Computed values

revPBE run on TeMoO6 (I4/m, #87) (remark: doubtful) finished: harmonic mean of the directional hole effective masses = 1.766 m_e
LDA run on Ca2ZrPbO6 (P4/mmm) finished: average volume per atom = 14 A^3/atom